Simulation summary

the reaction CHNC* → CH* + CN* on Ru(10-11) by harmonic transition-state theory on r2SCAN+rVV10//rev-vdW-DF2 (remark: the same calculation in rev-vdW-DF2 missed its lab check on barriers) -> log₁₀ of the forward rate constant kf (s⁻¹) at 200 °C 10.0, log₁₀ of the forward rate constant kf (s⁻¹) at 300 °C 10.6, log₁₀ of the forward rate constant kf (s⁻¹) at 400 °C 11.0, log₁₀(k_−1/s⁻¹), reverse step, per site with θ = 1 for each reacting adsorbate, T = 300 °C -4.6
the reaction CHOH* → HCO* + H* on Si-terminated Mo3Si(110) by harmonic transition-state theory on r2SCAN+rVV10//rev-vdW-DF2 (remark: the same calculation in rev-vdW-DF2 missed its lab check on barriers) -> log₁₀ of the forward rate constant kf (s⁻¹) at 200 °C 7.2, log₁₀ of the forward rate constant kf (s⁻¹) at 300 °C 8.3, log₁₀ of the forward rate constant kf (s⁻¹) at 400 °C 9.0, log₁₀(k_−1/s⁻¹), reverse step, per site with θ = 1 for each reacting adsorbate, T = 300 °C 7.4
dissociation step HI(a) → H(a) + I(a) on CsCl-type RuSi(110) terminated by both Ru and Si by harmonic transition-state theory on RPBE//rev-vdW-DF2 (remark: the saddle is mainly another motion than the bond's breaking) -> log₁₀ of the forward rate constant kf (s⁻¹) at 200 °C 11.9, log₁₀ of the forward rate constant kf (s⁻¹) at 300 °C 11.9, log₁₀ of the forward rate constant kf (s⁻¹) at 400 °C 12.0, log₁₀(k_−1/s⁻¹), reverse step, per site with θ = 1 for each reacting adsorbate, T = 300 °C 2.1, log10 of the reactive sticking probability at 300 °C -3.1
formation of Sc(CH₃CH(CH₂)CH₃)I2* and Al(CH₃CH(CH₂)CH₃)2I* from ScI₂* and Al(CH₃CH(CH₂)CH₃)3I* on the Al/Sc-terminated Al₃Sc(111) slab by harmonic transition-state theory on RPBE//rev-vdW-DF2 (remark: an adsorbate has partly split; the saddle is only one stage's, and another may be higher; the barrier may be too low, as DFT didn't follow the whole path; DFT didn't follow the whole path) -> common logarithm of the rate constant of the forward reaction in s⁻¹ per site, at 200 °C and unit coverages 8.3, common logarithm of the rate constant of the forward reaction in s⁻¹ per site, at 300 °C and unit coverages 9.0, common logarithm of the rate constant of the forward reaction in s⁻¹ per site, at 400 °C and unit coverages 9.6, log₁₀(k_−1/s⁻¹), reverse step, per site with θ = 1 for each reacting adsorbate, T = 300 °C 3.9
Al(C₂H₅)(ad) + H(ad) → Al(ad) + C₂H₆(ad) on Al/Rh-terminated RhAl(110) by harmonic transition-state theory on r2SCAN+rVV10//rev-vdW-DF2 (remark: the same calculation in rev-vdW-DF2 missed its lab check on barriers) -> common logarithm of the rate constant of the forward reaction in s⁻¹ per site, at 200 °C and unit coverages -6.1, common logarithm of the rate constant of the forward reaction in s⁻¹ per site, at 300 °C and unit coverages -2.7, common logarithm of the rate constant of the forward reaction in s⁻¹ per site, at 400 °C and unit coverages -0.4, log₁₀(k_−1/s⁻¹), reverse step, per site with θ = 1 for each reacting adsorbate, T = 300 °C 3.7
splitting of chemisorbed CH₂C into adsorbed CHC and a hydrogen adatom on Si-terminated NbSi₂(101̄2) by harmonic transition-state theory on optB88-vdW//rev-vdW-DF2 (remark: the same calculation in rev-vdW-DF2 missed its lab check on barriers) -> log₁₀ of the forward rate constant kf (s⁻¹) at 200 °C 5.9, log₁₀ of the forward rate constant kf (s⁻¹) at 300 °C 7.1, log₁₀ of the forward rate constant kf (s⁻¹) at 400 °C 7.9, log₁₀(k_−1/s⁻¹), reverse step, per site with θ = 1 for each reacting adsorbate, T = 300 °C 5.2
SiN(CH₃)₂* dissociation to N(CH₃)₂* + Si* at the Si-terminated NiSi₂(111) surface by harmonic transition-state theory on RPBE//rev-vdW-DF2 -> log₁₀ of the forward rate constant kf (s⁻¹) at 200 °C 7.3, log₁₀ of the forward rate constant kf (s⁻¹) at 300 °C 8.3, log₁₀ of the forward rate constant kf (s⁻¹) at 400 °C 9.1, log₁₀(k_−1/s⁻¹), reverse step, per site with θ = 1 for each reacting adsorbate, T = 300 °C 4.5
dissociation of adsorbed C₂H₆ into 2 adsorbed CH₃ on Rh(111) by harmonic transition-state theory on r2SCAN+rVV10//rev-vdW-DF2 (remark: the same calculation in rev-vdW-DF2 missed its lab check on barriers; the slab's lower magnetic state isn't used) -> log₁₀ of the forward rate constant kf (s⁻¹) at 200 °C -7.9, log₁₀ of the forward rate constant kf (s⁻¹) at 300 °C -4.6, log₁₀ of the forward rate constant kf (s⁻¹) at 400 °C -2.2, log₁₀(k_−1/s⁻¹), reverse step, per site with θ = 1 for each reacting adsorbate, T = 300 °C -4.4, log10 of the reactive sticking probability at 300 °C -15.2
reaction AlH(Cp)* → AlH* + (Cp)* on Al/Ir-terminated IrAl(110) by harmonic transition-state theory on optB88-vdW//rev-vdW-DF2 (remark: the same calculation in rev-vdW-DF2 missed its lab check on barriers; only an estimate, as no saddle converged) -> log₁₀ of the forward rate constant kf (s⁻¹) at 200 °C 6.6, log₁₀ of the forward rate constant kf (s⁻¹) at 300 °C 7.9, log₁₀ of the forward rate constant kf (s⁻¹) at 400 °C 8.7, log₁₀(k_−1/s⁻¹), reverse step, per site with θ = 1 for each reacting adsorbate, T = 300 °C 7.7
the reaction SiH2N(CH3)2* → SiHN(CH3)2* + H* on Si-terminated tetragonal MoSi2(112) by harmonic transition-state theory on r2SCAN+rVV10//rev-vdW-DF2 (remark: the same calculation in rev-vdW-DF2 missed its lab check on barriers) -> log₁₀ of the forward rate constant kf (s⁻¹) at 200 °C 5.9, log₁₀ of the forward rate constant kf (s⁻¹) at 300 °C 7.2, log₁₀ of the forward rate constant kf (s⁻¹) at 400 °C 8.1
reaction SiCH3* + H* → CH4* + Si* on Si-terminated ZrSi2(021) (axes c < a < b) by harmonic transition-state theory on rev-vdW-DF2 (remark: this method missed its lab check on barriers) -> common logarithm of the rate constant of the forward reaction in s⁻¹ per site, at 200 °C and unit coverages -11.6, common logarithm of the rate constant of the forward reaction in s⁻¹ per site, at 300 °C and unit coverages -7.3, common logarithm of the rate constant of the forward reaction in s⁻¹ per site, at 400 °C and unit coverages -4.2, log₁₀(k_−1/s⁻¹), reverse step, per site with θ = 1 for each reacting adsorbate, T = 300 °C -4.2
reaction Al(C2H5)* + H* → Al* + C2H6* on Al-terminated θ-CuAl2(001) by harmonic transition-state theory on r2SCAN+rVV10//rev-vdW-DF2 (remark: the same calculation in rev-vdW-DF2 missed its lab check on barriers; a lower minimum lies just before the saddle) -> common logarithm of the rate constant of the forward reaction in s⁻¹ per site, at 200 °C and unit coverages -2.9, common logarithm of the rate constant of the forward reaction in s⁻¹ per site, at 300 °C and unit coverages -0.3, common logarithm of the rate constant of the forward reaction in s⁻¹ per site, at 400 °C and unit coverages 1.6
Al(Me-amd)(C₂H₅)(ads) → Al(C₂H₅)(ads) + Me-amd(ads) on NiAl(110) (Al/Ni-terminated), Me-amd: N,N'-dimethylacetamidinate by harmonic transition-state theory on RPBE//rev-vdW-DF2 (remark: DFT didn't follow the whole path) -> log₁₀ of the forward rate constant kf (s⁻¹) at 200 °C 4.2, log₁₀ of the forward rate constant kf (s⁻¹) at 300 °C 5.5, log₁₀ of the forward rate constant kf (s⁻¹) at 400 °C 6.4, log₁₀(k_−1/s⁻¹), reverse step, per site with θ = 1 for each reacting adsorbate, T = 300 °C 7.6
bond scission of adsorbed BHBr₂ that gives BHBr* and Br* on molybdenum (111) by harmonic transition-state theory on r2SCAN+rVV10//rev-vdW-DF2 (remark: the same calculation in rev-vdW-DF2 missed its lab check on barriers; a reactant or product has no intact minimum; further bonds break past the saddle) -> log₁₀ of the forward rate constant kf (s⁻¹) at 200 °C 12.3, log₁₀ of the forward rate constant kf (s⁻¹) at 300 °C 12.4, log₁₀ of the forward rate constant kf (s⁻¹) at 400 °C 12.5, log10 of the reactive sticking probability at 300 °C 0.0
the reaction SiH3Cl* → SiH3* + Cl* on Si-terminated C49-TiSi2(021) (axes a < c < b) by harmonic transition-state theory on r2SCAN+rVV10//rev-vdW-DF2 (remark: the same calculation in rev-vdW-DF2 missed its lab check on barriers; further bonds break past the saddle) -> log₁₀ of the forward rate constant kf (s⁻¹) at 200 °C 11.5, log₁₀ of the forward rate constant kf (s⁻¹) at 300 °C 11.6, log₁₀ of the forward rate constant kf (s⁻¹) at 400 °C 11.7, log₁₀(k_−1/s⁻¹), reverse step, per site with θ = 1 for each reacting adsorbate, T = 300 °C -0.3, log10 of the reactive sticking probability at 300 °C -1.1
reaction Me-amd* → CH3CNCH3* + CH3N* on Al-terminated RuAl(100), Me-amd: N,N'-dimethylacetamidinate by harmonic transition-state theory on r2SCAN+rVV10//rev-vdW-DF2 (remark: the same calculation in rev-vdW-DF2 missed its lab check on barriers) -> log₁₀ of the forward rate constant kf (s⁻¹) at 200 °C -1.8, log₁₀ of the forward rate constant kf (s⁻¹) at 300 °C 0.7, log₁₀ of the forward rate constant kf (s⁻¹) at 400 °C 2.4, log₁₀(k_−1/s⁻¹), reverse step, per site with θ = 1 for each reacting adsorbate, T = 300 °C 7.4
CH₃C(CH₂)NC + O → CH₃C(CH)NC + OH reaction with all species adsorbed on Ni(111) by harmonic transition-state theory on optB88-vdW//rev-vdW-DF2 (remark: the same calculation in rev-vdW-DF2 missed its lab check on barriers) -> common logarithm of the rate constant of the forward reaction in s⁻¹ per site, at 200 °C and unit coverages 3.3, common logarithm of the rate constant of the forward reaction in s⁻¹ per site, at 300 °C and unit coverages 5.1, common logarithm of the rate constant of the forward reaction in s⁻¹ per site, at 400 °C and unit coverages 6.4, log₁₀(k_−1/s⁻¹), reverse step, per site with θ = 1 for each reacting adsorbate, T = 300 °C 5.2
the reaction Ni(iPr-amd)2* + H* → Ni(iPr-amd)* + HiPr-amd* on Ni/Si-terminated NiSi(111), HiPr-amd: N,N'-diisopropylacetamidine, iPr-amd: N,N'-diisopropylacetamidinate by harmonic transition-state theory on optB88-vdW//rev-vdW-DF2 (remark: the same calculation in rev-vdW-DF2 missed its lab check on barriers; the path may rise further; the barrier may be far too high, as the path may not begin at the reactant's lowest pose; only an estimate, as no saddle converged) -> common logarithm of the rate constant of the forward reaction in s⁻¹ per site, at 200 °C and unit coverages -8.9, common logarithm of the rate constant of the forward reaction in s⁻¹ per site, at 300 °C and unit coverages -5.2, common logarithm of the rate constant of the forward reaction in s⁻¹ per site, at 400 °C and unit coverages -2.7, log₁₀(k_−1/s⁻¹), reverse step, per site with θ = 1 for each reacting adsorbate, T = 300 °C -22.1
the reaction W(CH3)6* → W(CH3)5* + CH3* on W(110) by harmonic transition-state theory on RPBE//rev-vdW-DF2 (remark: the reactant is unbound in this method, so this means little) -> log₁₀ of the forward rate constant kf (s⁻¹) at 200 °C 10.4, log₁₀ of the forward rate constant kf (s⁻¹) at 300 °C 10.6, log₁₀ of the forward rate constant kf (s⁻¹) at 400 °C 10.8
surface reaction CH₃CC* → CH₂CC* + H* on the Si-terminated IrSi(011) surface (axes b < a < c) by harmonic transition-state theory on rev-vdW-DF2 (remark: this method missed its lab check on barriers) -> log₁₀ of the forward rate constant kf (s⁻¹) at 200 °C 1.3, log₁₀ of the forward rate constant kf (s⁻¹) at 300 °C 3.3, log₁₀ of the forward rate constant kf (s⁻¹) at 400 °C 4.7, log₁₀(k_−1/s⁻¹), reverse step, per site with θ = 1 for each reacting adsorbate, T = 300 °C 7.2
the reaction Al(N(CH3)2)3* + TiBr4* → Al(N(CH3)2)3Br* + TiBr3* on Al-terminated Al3Ti(110) by harmonic transition-state theory on rev-vdW-DF2 (remark: this method missed its lab check on barriers; the program warned about an electronic state) -> common logarithm of the rate constant of the forward reaction in s⁻¹ per site, at 200 °C and unit coverages 1.0, common logarithm of the rate constant of the forward reaction in s⁻¹ per site, at 300 °C and unit coverages 3.1, common logarithm of the rate constant of the forward reaction in s⁻¹ per site, at 400 °C and unit coverages 4.7, log₁₀(k_−1/s⁻¹), reverse step, per site with θ = 1 for each reacting adsorbate, T = 300 °C 7.9
Ti(HCl)NCl₂(a) → TiNCl₂(a) + HCl(a), TiN(100), N/Ti termination by harmonic transition-state theory on r2SCAN+rVV10//rev-vdW-DF2 (remark: the same calculation in rev-vdW-DF2 missed its lab check on barriers; a bond is so stretched that an adsorbate may be little more than its pieces; freeing the products takes more than this barrier; a reactant or product has no intact minimum) -> log₁₀ of the forward rate constant kf (s⁻¹) at 200 °C 11.5, log₁₀ of the forward rate constant kf (s⁻¹) at 300 °C 11.7, log₁₀ of the forward rate constant kf (s⁻¹) at 400 °C 11.9
Pt(CH₃)(CO)* → Pt(CH₃)* + CO* on Pt(111) by harmonic transition-state theory on RPBE//rev-vdW-DF2 -> log₁₀ of the forward rate constant kf (s⁻¹) at 200 °C 8.9, log₁₀ of the forward rate constant kf (s⁻¹) at 300 °C 9.6, log₁₀ of the forward rate constant kf (s⁻¹) at 400 °C 10.1, log₁₀(k_−1/s⁻¹), reverse step, per site with θ = 1 for each reacting adsorbate, T = 300 °C 9.6
Mo₅Si₃(110) surface reaction of H₂O* with O* to yield 2 OH* (terminating layer Si) by harmonic transition-state theory on RPBE//rev-vdW-DF2 -> common logarithm of the rate constant of the forward reaction in s⁻¹ per site, at 200 °C and unit coverages 7.7, common logarithm of the rate constant of the forward reaction in s⁻¹ per site, at 300 °C and unit coverages 8.4, common logarithm of the rate constant of the forward reaction in s⁻¹ per site, at 400 °C and unit coverages 8.9, log₁₀(k_−1/s⁻¹), reverse step, per site with θ = 1 for each reacting adsorbate, T = 300 °C 6.1
Langmuir–Hinshelwood step Al(CH₃CH(CH₂)CH₃)2* + TaBr₅* → Al(CH₃CH(CH₂)CH₃)2Br* + TaBr₄* on the Al-terminated Al₃Ta(110) slab by harmonic transition-state theory on optB88-vdW//rev-vdW-DF2 (remark: the same calculation in rev-vdW-DF2 missed its lab check on barriers; a lower minimum lies just before the saddle) -> common logarithm of the rate constant of the forward reaction in s⁻¹ per site, at 200 °C and unit coverages 12.5, common logarithm of the rate constant of the forward reaction in s⁻¹ per site, at 300 °C and unit coverages 12.4, common logarithm of the rate constant of the forward reaction in s⁻¹ per site, at 400 °C and unit coverages 12.3
the reaction Co(iPr-amd)* → Co(CH3CH(CH3)NC(CH2)NCH(CH3)CH3)* + H* on Si-terminated CoSi2(111), iPr-amd: N,N'-diisopropylacetamidinate by harmonic transition-state theory on rev-vdW-DF2 (remark: this method missed its lab check on barriers) -> log₁₀ of the forward rate constant kf (s⁻¹) at 200 °C -2.2, log₁₀ of the forward rate constant kf (s⁻¹) at 300 °C 0.4, log₁₀ of the forward rate constant kf (s⁻¹) at 400 °C 2.3, log₁₀(k_−1/s⁻¹), reverse step, per site with θ = 1 for each reacting adsorbate, T = 300 °C 5.7
CH₃C(C)C(ads) → CH₃CC(ads) + C(ads) on Ir(111) by harmonic transition-state theory on optB88-vdW//rev-vdW-DF2 (remark: the same calculation in rev-vdW-DF2 missed its lab check on barriers) -> log₁₀ of the forward rate constant kf (s⁻¹) at 200 °C 2.5, log₁₀ of the forward rate constant kf (s⁻¹) at 300 °C 4.4, log₁₀ of the forward rate constant kf (s⁻¹) at 400 °C 5.9, log₁₀(k_−1/s⁻¹), reverse step, per site with θ = 1 for each reacting adsorbate, T = 300 °C 4.3
*CH₃CO → *CH₃C + *O on the Al/Co-terminated CoAl(110) facet by harmonic transition-state theory on RPBE//rev-vdW-DF2 -> log₁₀ of the forward rate constant kf (s⁻¹) at 200 °C 7.5, log₁₀ of the forward rate constant kf (s⁻¹) at 300 °C 8.5, log₁₀ of the forward rate constant kf (s⁻¹) at 400 °C 9.1, log₁₀(k_−1/s⁻¹), reverse step, per site with θ = 1 for each reacting adsorbate, T = 300 °C 1.3
reaction Mo(NH3)(Cp)* → Mo(Cp)* + NH3* on Mo/N-terminated β-Mo2N(001) by harmonic transition-state theory on rev-vdW-DF2 (remark: this method missed its lab check on barriers) -> log₁₀ of the forward rate constant kf (s⁻¹) at 200 °C 12.5, log₁₀ of the forward rate constant kf (s⁻¹) at 300 °C 12.7, log₁₀ of the forward rate constant kf (s⁻¹) at 400 °C 12.8
bond scission of adsorbed CH₃CH(CH)OH that gives CH₃CH(C)OH* and H* on cobalt (0001) by harmonic transition-state theory on optB88-vdW//rev-vdW-DF2 (remark: the same calculation in rev-vdW-DF2 missed its lab check on barriers) -> log₁₀ of the forward rate constant kf (s⁻¹) at 200 °C 11.6, log₁₀ of the forward rate constant kf (s⁻¹) at 300 °C 12.0, log₁₀ of the forward rate constant kf (s⁻¹) at 400 °C 12.2, log₁₀(k_−1/s⁻¹), reverse step, per site with θ = 1 for each reacting adsorbate, T = 300 °C 7.7
elementary step *Hf(NH₂)I₄ → *Hf(HI)(NH)I₃ on the Hf/N-terminated (100) surface of HfN by harmonic transition-state theory on rev-vdW-DF2 (remark: this method missed its lab check on barriers; the program warned about an electronic state) -> log₁₀ of the forward rate constant kf (s⁻¹) at 200 °C -1.1, log₁₀ of the forward rate constant kf (s⁻¹) at 300 °C 1.6, log₁₀ of the forward rate constant kf (s⁻¹) at 400 °C 3.5, log10 kb(300 °C) in s⁻¹, backward reaction 11.7
HCHO* → HCO* + H* step on the Si-terminated RhSi(011) slab (MnP prototype, axes b < a < c) by harmonic transition-state theory on optB88-vdW//rev-vdW-DF2 (remark: the same calculation in rev-vdW-DF2 missed its lab check on barriers) -> log₁₀ of the forward rate constant kf (s⁻¹) at 200 °C 3.6, log₁₀ of the forward rate constant kf (s⁻¹) at 300 °C 5.2, log₁₀ of the forward rate constant kf (s⁻¹) at 400 °C 6.3, log₁₀(k_−1/s⁻¹), reverse step, per site with θ = 1 for each reacting adsorbate, T = 300 °C 7.9, log10 of the reactive sticking probability at 300 °C 0.0